Computed values

the gas-phase dissociation B(vinyl)2⁻ → B(vinyl)⁻ + C2H3 was studied in ωB97M-V//ωB97X-D3(BJ) (remark: not checked against measurements), where its E_diss at 0 K equals 3.95 eV.

Within r2SCAN meta-GGA, cleavage on the (110) plane of zinc monoselenide (ZnSe) (#216) (cut between atomic planes 2.00 Å apart, with Zn and Se outermost on both sides) is found to have a decohesion energy without relaxation at a separation of 1.4 Å beyond the equilibrium interplanar spacing of 1.192 J/m², a decohesion energy without relaxation at a separation of 1.9 Å beyond the equilibrium interplanar spacing of 1.396 J/m², a decohesion energy without relaxation at a separation of 2.6 Å beyond the equilibrium interplanar spacing of 1.521 J/m², a decohesion energy without relaxation at a separation of 3.6 Å beyond the equilibrium interplanar spacing of 1.576 J/m² and an unrelaxed W_sep at large separation of 1.592 J/m².

zirconium boride (ZrB2) (#191) (AlB2-type structure, in shear on (11-22) along [11-2-3], other stresses relaxed) was studied in r2SCAN meta-GGA, where its strain normal to the shear plane at 1.4% shear strain equals -0.1 %, its strain normal to the shear plane at 3.5% shear strain equals -0.1 %, its strain normal to the shear plane at 7% shear strain equals -0.2 %, its strain normal to the shear plane at 10.5% shear strain equals -0.2 %, its strain normal to the shear plane at 14% shear strain equals -0.2 % and its strain normal to the shear plane at 17.5% shear strain equals 0.0 %.

the reactant complex of the gas-phase abstraction Pt(MeCp)(CH3)3 + H → Pt(MeCp)(CH2)(CH3)2 + H2 (doublet) was studied in PW6B95-D3(BJ)//ωB97X-D3(BJ) (remark: not checked against measurements), where its relative enthalpy ΔH at 298 K (isolated reactants taken as zero) equals -1.1 kJ mol⁻¹.

Within a mean-field microkinetic model on optB88-vdW//rev-vdW-DF2 (worse than guessing on published processes), the thermal ALD cycle MoI4 → purge → SiH2I2 → purge for MoSi2 on Si-terminated MoSi2(112) of the tetragonal phase (doses: 10 Pa for 2 s then 100 Pa for 10 s, with 5 s purges) (remark: this model missed its lab check; growth from the precursor alone may be false; some by-products' volatility is assumed; saturation is unsure, as dense layers rebuild the surface; a dose's limit may be the assumed depth at some temperatures) is found to have a lowest deposition temperature within the ALD window, scanned from 50 to 400 °C of 200 °C and a highest temperature of the ALD window, scanned from 50 to 400 °C of 400 °C.

Within harmonic transition-state theory on optB88-vdW//rev-vdW-DF2, the H-transfer step from adsorbed CH3N(C)CH2C to the Ni(111) surface, CH3N(C)CH2C* → CH3N(C)CHC* + H* (remark: the same calculation in rev-vdW-DF2 missed its lab check on barriers) is found to have a log₁₀ of the forward rate constant kf (s⁻¹) at 200 °C of 3.4, a log₁₀ of the forward rate constant kf (s⁻¹) at 300 °C of 5.0, a log₁₀ of the forward rate constant kf (s⁻¹) at 400 °C of 6.2 and a log10(k_rev/s⁻¹) at 300 °C, per site at unit coverages of 4.0.

the reaction Ru(acac)* + H* → Ru* + Hacac* on Al-terminated RuAl(100) (Hacac: acetylacetone (enol), acac: acetylacetonate) was studied in RPBE//rev-vdW-DF2 (remark: the barrier may be far too high, as the path may not begin at the reactant's lowest pose; only an estimate, as no saddle converged), where its energy barrier measured from the isolated adsorbed reactants equals 1.73 eV.

Within RPBE//r2SCAN+rVV10, the reaction CoCp2 → Co(C5H5)* + C5H5* (CoCp2 = bis(cyclopentadienyl)cobalt) on bare (0001) face of cobalt (0.84 nm² cell) (remark: r2SCAN+rVV10 missed its lab check on barriers; from a constrained structure, not a true saddle) is found to have an energy of the transition state with respect to the separated reactants of 1.25 eV.

N-covered Mo(110) at a coverage of 10.7 N atoms/nm², starting from the clean surface (0.84 nm² cell) was studied in rev-vdW-DF2//r2SCAN+rVV10 (remark: a rebuilt layer, which a real surface needn't reach; r2SCAN+rVV10 missed its lab check on level shifts), where its electronic work function equals 4.65 eV and its shift in work function (ΔΦ) caused by the surface modification equals -0.13 eV.

Within r2SCAN meta-GGA, Y-doped tetragonal (P42/nmc) ZrO2 with Y on 6.25% of cation sites and compensating vacancies on 1.56% of O sites (clamped to the polar phase's (001) plane at -1% biaxial strain, in its own lowest orientation, one quasi-random Zr30Y2O63 cell) (remark: the same calculation in r2SCAN+rVV10 missed its lab check) is found to have a mean static k value at fixed strain of 43.3, a clamped out-of-plane static dielectric constant with the c axis lying in the film plane of 57.7, a minimum principal value of the static relative permittivity tensor at fixed strain of 20.2, an intermediate principal value of the clamped static dielectric tensor of 50.2 and a largest eigenvalue of the static dielectric tensor at fixed strain of 59.5.

the reaction Ta(NH2)Br* → Ta(NH2)* + Br* on N-terminated ε-TaN(10-11) was studied in RPBE//rev-vdW-DF2, where its Ea from the adsorbed reactant equals 0.70 eV.

Within r2SCAN with semicore states, a Zn atom (bonded to 4 O at 1.91 to 2.08 Å) (the lower in coupling of 2 such) in In-Zn-O in the amorphous phase (In:Zn at. ratio 1:2) (defect-free, quenched sample 2) (remark: such values missed their lab check; a learned potential made the glass) is found to have a ⁶⁷Zn quadrupole coupling constant (C_Q) of -24.4 MHz.

Within HSE06 on r2SCAN+rVV10 geometries, phosphorus-doped 2H-MoS2 (P63/mmc) at a doping concentration of 2.3×10²¹ cm⁻³ (6.25% of S sites) (bulk layered crystal, periodic array of neutral dopants, at the undoped r2SCAN+rVV10 lattice, no spin-orbit coupling) (remark: not checked against measurements) is found to have a doping shift ΔEv of the lowest-energy component of the split VB edge of -0.683 eV, a VBM spectral weight (lowest split component) of 17 %, a doping-induced shift of the second-lowest sublevel of the split valence band edge of 0.468 eV and a Bloch spectral weight of the second level of the split VBM in order of increasing energy of 80 %.

HfCl4 adsorbed on a full inhibitor layer of pyrrole (bound by pyrrole → C4H4N* + ½ H2; 4.0 per nm²), less one molecule per cell, on bare Cu(111) (1.48 nm² cell) was studied in transition-state theory on optB88-vdW//r2SCAN+rVV10 (remark: not checked against measurements; the inhibitors move aside, over an unknown barrier; with estimated vibrations), where its Arrhenius Ea for molecular desorption at 250 °C equals 1.76 eV, its 150 °C rate constant for desorption as the intact molecule, as log10(k/s⁻¹) equals -4.1, its 250 °C rate constant for desorption as the intact molecule, as log10(k/s⁻¹) equals -0.1 and its 350 °C rate constant for desorption as the intact molecule, as log10(k/s⁻¹) equals 2.6.

Within LAK on r2SCAN geometries, an O atom (bonded to 1 In and 2 Ga; to 1 In, 2 Ga and 1 Zn without the defect; 3.80 Å from the defect) at an O vacancy (charge +2; the missing O was bonded to 2 In and 2 Zn; nearest metals Zn at 1.6 Å, Zn at 1.9 Å, In at 2.5 Å, In at 2.6 Å and Ga at 3.0 Å) in InGaZnO4 (amorphous, quench rate = 270 K/ps) (remark: such values missed their lab check; a learned potential made the glass; includes a lasting rearrangement of the glass) is found to have an electric quadrupole coupling constant C_Q of the O-17 nucleus of 3.82 MHz.

Within HSE06 on r2SCAN geometries, a Ga atom (bonded to 5 O; 3.87 Å from the defect) at interstitial H (charge -1; as a hydroxyl; nearest metals Ga at 2.6 Å, Ga at 2.6 Å, Ga at 2.8 Å, Ga at 2.9 Å and Ga at 3.1 Å) in amorphous Ga2O3 (remark: such values missed their lab check; a learned potential made the glass; metals trap two of the electrons, and in HSE06 such forms are almost never as stable as charge +1; includes a lasting rearrangement of the glass) is found to have a ⁷¹Ga quadrupole coupling constant (C_Q) of 8.6 MHz.

an isolated neutral N–Cu atom pair (lowest electronic state found, relative to the separate atoms) was studied in scalar-relativistic CCSD(T) (remark: not checked against measurements), where its pair interaction energy at an interatomic distance of 0.125 Å equals 9781.1 eV, its pair interaction energy at an interatomic distance of 0.15 Å equals 7065.5 eV, its pair interaction energy at an interatomic distance of 0.2 Å equals 3998.4 eV, its pair interaction energy at an interatomic distance of 0.25 Å equals 2470.3 eV, its pair interaction energy at an interatomic distance of 0.3 Å equals 1641.0 eV and its pair interaction energy at an interatomic distance of 0.35 Å equals 1146.7 eV.

Within PBE0-D3(BJ), gaseous WF5(OiPr) is found to have a shortest center-to-ligand W-F distance of 1.844 angstrom, a maximum W-F distance between the central atom and its ligands of 1.857 angstrom, a coordination bond length W-O, central atom to ligand of 1.802 angstrom, an IAO partial charge of the central W atom of 2.38 e and a q_Bader(W), central atom of 3.49 e.

Within RPBE//rev-vdW-DF2, the H-transfer step from adsorbed CH3C(CH2)CH3 to the Ru(10-15) surface, CH3C(CH2)CH3* → CH3C(CH2)CH2* + H* (remark: not checked against measurements) is found to have an energy change of the surface reaction, each species adsorbed on its own of -0.52 eV.

Within harmonic transition-state theory on RPBE//rev-vdW-DF2, the reaction Ti(N(CH3)2)2Cl2* → Ti(N(CH3)2)Cl2* + N(CH3)2* on Si-terminated C54-TiSi2(111) precovered with 17.6 Si per nm² (1.36 nm² cell) (remark: the layer has a lower arrangement that the search missed; the saddle has no imaginary mode on a rigid slab; counts from the reactant's rearranged layer; the search may have missed a lower arrangement of the layer; DFT didn't follow the whole path) is found to have a log10 γ at 300 °C, γ = reaction probability per gas-surface collision of -13.7.

Cl trapped at a vacancy of Al in cobalt monoaluminide (CoAl) (#221) (Cl next to 8 Co and 1 Al) was studied in r2SCAN meta-GGA (remark: run without spin, though r2SCAN would give the crystal moments), where its Bader charge on Cl equals -0.72 e and its Bader atomic volume of chlorine equals 13.6 Å3.

Within r2SCAN meta-GGA, interstitial N at the coherent twin boundary on (112) in elemental tantalum (Ta) (#229) (after sliding sideways from the ideal structure) is found to have a nitrogen Bader net charge at the most energetically favourable site within the fault of -1.82 e, a shortest interatomic distance from N at its lowest-energy position in the fault of 2.003 angstrom, a net atomic charge of N from Bader analysis, far from the fault of -1.79 e, a dNN(N) far from the fault of 1.941 angstrom and a V_rel (far from the fault) of 7.3 Å3.

Within DFT (PBEsol), rock-salt MgO with 1 Be for Mg in 16 formula units ((001) film at -1% biaxial strain, space group Cm, pseudocubic axes a ≤ b, single domain at 0 K and fixed strain) (remark: the same calculation in r2SCAN+rVV10 missed its lab check; r2SCAN+rVV10 misses the rise in permittivity seen in real (Be,Mg)O films) is found to have a static relative permittivity εr (lowest principal value) of 9.56, a second-largest principal static dielectric constant of 10.1 and a maximum static dielectric eigenvalue ε_max of 11.6.

Within ωB97M-V//ωB97X-D3(BJ), the prereaction complex for gas-phase formation of Al(NH2NH)Cl2 and HCl from AlCl3 and N2H4 by protonolysis (singlet) (remark: not checked against measurements) is found to have a relative enthalpy ΔH at 298 K (isolated reactants taken as zero) of -163.6 kJ mol⁻¹.

Ethanol adsorbed on amorphous HfO2 surface bearing 6.7 OH groups per nm² (1.19 nm² cell, gas at 10 Pa) was studied in transition-state theory on rev-vdW-DF2//r2SCAN+rVV10 (remark: not checked against measurements; one patch of a glass that a learned potential made), where its log10 of the fractional coverage of physisorbed or chemisorbed intact molecules in equilibrium with the gas at 250 °C, not counting reactions equals -4.0.

The reaction SiH4(g) + H* → SiH3* + H2(g) (exchange with a surface group; the molecule's H atom bonds to the surface group's H atom, and the rest of the molecule stays on the surface) at a surface P atom on H-terminated InP(001)-(2×2) (one H on each dimer, 1.39 nm² cell) was studied in transition-state theory on HSE06-D3(BJ)//r2SCAN+rVV10 (remark: not checked against measurements), where its log10 of the number of barrier crossings per second per free site from the gas at 1 Torr, 400 °C equals -6.0, its log10 of the number of barrier crossings per second per free site from the gas at 1 Torr, 550 °C equals -4.4, its log10 of the number of barrier crossings per second per free site from the gas at 1 Torr, 700 °C equals -3.2, its log₁₀ of the first-order rate constant for reaction from the adsorbed state, in s⁻¹, at 400 °C equals 0.1, its log₁₀ of the first-order rate constant for reaction from the adsorbed state, in s⁻¹, at 550 °C equals 2.1 and its log₁₀ of the first-order rate constant for reaction from the adsorbed state, in s⁻¹, at 700 °C equals 3.6.

Within r2SCAN meta-GGA, a Zn atom (bonded to 4 O; 2.26 Å from the defect) at an O vacancy holding one H (charge +1; as H on metal; the missing O was bonded to 1 In and 4 Zn; nearest metals Zn at 1.8 Å, Zn at 2.2 Å, In at 2.2 Å, Zn at 2.6 Å and Zn at 2.7 Å) in In-Zn-O in the amorphous phase (In:Zn at. ratio 1:5) (remark: not checked against measurements; a learned potential made the glass; without the cell's charged background, about 0.2 eV higher per unit of positive charge; with the core hole its sign may differ) is found to have a Zn 1s binding energy shift in the initial-state approximation, relative to the Zn mean in the pristine film of 0.09 eV and a ΔEB(Zn 1s, initial state) with respect to the same site in the defect-free cell of -0.23 eV.

Within rev-vdW-DF2, the formation of atomic silicon and hexafluoroacetylacetonate from SiOC(CF3)(CHC(CF3)(O)) on Ir(211) (all species adsorbed) (hfac: hexafluoroacetylacetonate) (remark: not checked against measurements) is found to have an energy change of the surface reaction, each species adsorbed on its own of 0.31 eV.

Within r2SCAN+rVV10, MoO2Cl2 adsorbed on a full inhibitor layer of phenol (bound by phenol → C6H5O* + H*; 1.7 per nm²), less one molecule per cell, on amorphous Si3N4 film surface with NH2 and NH site densities of 4.3 and 4.3 nm⁻², respectively (1.16 nm² cell) (remark: not checked against measurements; one patch of a glass that a learned potential made; the slab has a lower form) is found to have a molecular adsorption energy (negative if bound) of -1.45 eV.

Within RPBE, Si on the Ni site at the (110) twin boundary in MnP-type NiSi (1.47 solute atoms per nm²) (remark: not checked against measurements) is found to have an E_seg (best site, relative to the matching site in bulk NiSi, negative if bound) of -0.41 eV.

Within transition-state theory on ωB97M-V//r2SCAN+rVV10, bis(acetylacetonato)dicarbonylruthenium adsorbed on a full inhibitor layer of bis(dimethylamino)dimethylsilane (bound by SiMe2(NMe2)2 + H* → SiC4H12N* + C2H7N; 0.7 per nm²) on methylated amorphous SiO2 with 2.8 Si-CH3/nm² and 1.4 OH/nm² (model of SiOCH) (1.45 nm² cell) (remark: not checked against measurements; one patch of a glass that a learned potential made; the slab may have a lower form; with estimated vibrations) is found to have an Arrhenius Ea for molecular desorption at 250 °C of 0.78 eV, a 150 °C rate constant for desorption as the intact molecule, as log10(k/s⁻¹) of 9.4, a 250 °C rate constant for desorption as the intact molecule, as log10(k/s⁻¹) of 11.2 and a 350 °C rate constant for desorption as the intact molecule, as log10(k/s⁻¹) of 12.4.

the reaction Ru(CO)3(OH2)(g) + e⁻ → Ru(CO)2(OH2)⁻(g) + CO(g) was studied in r2SCAN-D4//ωB97X-D3(BJ) (remark: not checked against measurements), where its thermochemical onset at 0 K equals 0.82 eV.